[r²SCAN] Ni2PdPt2 (C2/m, #12) (remark: metallic, and in good metals electrons carry most of the heat): ratio of bulk to shear moduli (K/G) = 2.84, vl = 4.56 km s⁻¹, shear wave velocity = 2.23 km s⁻¹, mean acoustic wave velocity = 2.51 km s⁻¹, Debye temperature θD = 313 K, theoretical minimum κL = 0.88 W/(m K)